DFT results

Q: What does scalar-relativistic ωB97M-V give for a pair of neutral H and Na atoms in vacuum (zero of energy at infinitely separated atoms, lowest electronic state obtained) (remark: not checked against measurements)?
A: The interatomic potential at 0.05 Å is 2337.9 eV, the interatomic potential at 0.07 Å is 1510.1 eV, the interatomic potential at 0.1 Å is 919.4 eV, the interatomic potential at 0.125 Å is 656.5 eV, the interatomic potential at 0.15 Å is 487.6 eV and the interatomic potential at 0.2 Å is 288.7 eV.

Task: estimate the transition-state theory on RPBE//r²SCAN+rVV10 result for the reaction OMe* + H* → MeOH (ligand's removal by adsorbed hydrogen; following MeOH → OMe* + H*) on bare Mo(110) (1.12 nm² cell) (remark: not checked against measurements; the products lie above the transition state).
Answer: log₁₀ of the first-order rate constant for barrier crossing at 100 °C, in s⁻¹ -8.9, log₁₀ of the first-order rate constant for barrier crossing at 200 °C, in s⁻¹ -4.1, log₁₀ of the first-order rate constant for barrier crossing at 300 °C, in s⁻¹ -1.0 and log₁₀ of the first-order rate constant for barrier crossing at 400 °C, in s⁻¹ 1.2